Calculated properties

InGa7Te2Se6 (space group #1), neutral selenium on the tellurium site (Se_Te) (next to 1 Ga and 2 In), pure-element reservoirs, 32-atom supercell by rVV10 → formation enthalpy -0.6 eV
Sr2CaPbSe4 (space group #10), neutral lead on the calcium site (Pb_Ca), pure-element reservoirs, 32-atom supercell by MACE-MPA-0 (machine-learned potential) → formation enthalpy 3.0 eV
Cd5ZnS3Se3 (space group #6), neutral missing cadmium atom (v_Cd) (site 4 of 5), pure-element reservoirs, 24-atom supercell by r²SCAN+D3(BJ)-ATM → formation enthalpy 4.1 eV
Ca3Cu4Si2 (space group #12), neutral missing calcium atom (v_Ca) (13-fold site), pure-element reservoirs, 27-atom supercell by PET-OMat-S (machine-learned potential) → formation enthalpy 2.3 eV
CaCu2Zn9 (space group #191), neutral missing copper atom (v_Cu), pure-element reservoirs, 36-atom supercell by r2SCAN → formation enthalpy 0.8 eV
Zr5Ge4 (space group #193), neutral hydrogen interstitial defect (H_i), in the zirconium-rich limit, using a cell of 36 atoms by HSE06 (remark: doubtful: it includes the strain energy of another functional's geometry) → formation enthalpy -0.1 eV
CrAlF6 (space group #148), neutral copper interstitial defect (Cu_i), pure-element reservoirs, 32-atom supercell by N12 (remark: doubtful: it includes the strain energy of another functional's geometry) → formation enthalpy 3.0 eV
MgCd7Te8 (space group Fmm2), neutral Te vacancy (site 3 of 4), 32-atom cell, from the pure elements by LDA (remark: doubtful: it includes the strain energy of another functional's geometry) → formation enthalpy 3.0 eV
Cs2HgI4 (space group #4), neutral missing iodine atom (v_I) (site 3 of 4), pure-element reservoirs, 28-atom supercell by LDA (remark: doubtful: it includes the strain energy of another functional's geometry) → formation enthalpy 2.3 eV
Mn3Ga2Al (space group #65), neutral missing manganese atom (v_Mn) (next to 2 Al, 6 Ga and 4 Mn), pure-element reservoirs, 36-atom supercell by r2SCAN → formation enthalpy 1.0 eV
GaAlAs2 (space group #8), neutral arsenic on the gallium site (As_Ga), pure-element reservoirs, 40-atom supercell by PBEsol → formation enthalpy 0.4 eV
TiMn2S6 (space group #164), neutral missing sulfur atom (v_S) (site 2 of 3), pure-element reservoirs, 36-atom supercell by PET-OMat-S (machine-learned potential) (remark: doubtful: it includes the strain energy of another functional's geometry) → formation enthalpy 1.4 eV
GeSi13C2 (space group #8), neutral missing silicon atom (v_Si) (site 3 of 10), pure-element reservoirs, 32-atom supercell by SG4 (remark: doubtful: it includes the strain energy of another functional's geometry) → formation enthalpy 1.3 eV
InGaP2 (space group #8), neutral missing gallium atom (v_Ga) (site 2 of 2), pure-element reservoirs, 32-atom supercell by r2SCAN → formation enthalpy 4.9 eV
NbWS3Se (space group Pm), neutral Nb vacancy, 36-atom cell, from the pure elements by HSE06+D3(BJ) (remark: doubtful: it includes the strain energy of another functional's geometry) → formation enthalpy 7.6 eV
Y3Sn7 (space group #65), neutral missing tin atom (v_Sn) (site 2 of 4), in the yttrium-rich limit, using a cell of 30 atoms by PBEsol → formation enthalpy 1.0 eV
NaAlP2S6 (space group Fdd2), neutral Al vacancy, 40-atom cell, from the pure elements by HSE06 (remark: doubtful: it includes the strain energy of another functional's geometry) → formation enthalpy 6.2 eV
RhAgTe4 (space group #10), neutral missing tellurium atom (v_Te) (3-fold site), pure-element reservoirs, 24-atom supercell by PBEsol → formation enthalpy 1.5 eV
Hf2Ta2C3N (space group #47), neutral missing carbon atom (v_C) (next to 4 Hf and 2 Ta), pure-element reservoirs, 32-atom supercell by PBEsol → formation enthalpy 1.4 eV
Pb5SnSe6 (space group #164), neutral missing lead atom (v_Pb) (site 1 of 3), pure-element reservoirs, 36-atom supercell by SG4 → formation enthalpy 1.7 eV
Cd2ZnS2Se (space group #156), neutral fluorine interstitial defect (F_i), pure-element reservoirs, 24-atom supercell by PBEsol → formation enthalpy -1.8 eV
Zr2RhNiCu2In2 (space group #115), neutral missing rhodium atom (v_Rh), pure-element reservoirs, 32-atom supercell by PBEsol → formation enthalpy 1.5 eV
Mg2AuIn (space group #123), neutral boron interstitial defect (B_i), pure-element reservoirs, 32-atom supercell by PET-OMat-S (machine-learned potential) → formation enthalpy 2.2 eV
TaSn2Pt2Se10 (space group #164), neutral tin on the platinum site (Sn_Pt), pure-element reservoirs, 45-atom supercell by MS1 (remark: doubtful: it includes the strain energy of another functional's geometry) → formation enthalpy 0.2 eV
NaMoO2 (space group #2), neutral missing oxygen atom (v_O) (site 4 of 4), pure-element reservoirs, 32-atom supercell by SCAN+rVV10 (remark: doubtful: it includes the strain energy of another functional's geometry) → formation enthalpy 5.8 eV
Sc4Ga3Ge (space group Pmm2), neutral Sc vacancy (next to 5 Ga and 2 Ge), 32-atom cell, from the pure elements by MACE-MPA-0 (machine-learned potential) → formation enthalpy 2.7 eV
Ca2Cu3ZnGe4 (space group P-4m2), neutral Ca vacancy, 30-atom cell, from the pure elements by r²SCAN+D3(BJ) → formation enthalpy 3.9 eV
CoCl3, neutral missing chlorine atom (v_Cl) in a sheet, in the chlorine-rich limit, using a cell of 32 atoms by PBEsol (remark: doubtful) → formation enthalpy 2.0 eV
HfZr3N2 (space group P-3m1), neutral Hf vacancy, 36-atom cell, from the pure elements by PBEsol → formation enthalpy 3.7 eV
Ba4SnP (space group #123), neutral missing phosphorus atom (v_P), pure-element reservoirs, 24-atom supercell by PET-OMat-S (machine-learned potential) → formation enthalpy 3.1 eV
Ta2WMoS8 (space group #156), neutral sulfur on the tungsten site (S_W), pure-element reservoirs, 48-atom supercell by rVV10 → formation enthalpy 5.6 eV
RbAgInCl6 (space group #5), neutral interstitial indium (In_i), pure-element reservoirs, 27-atom supercell by HSE06 (remark: doubtful: it includes the strain energy of another functional's geometry) → formation enthalpy -6.0 eV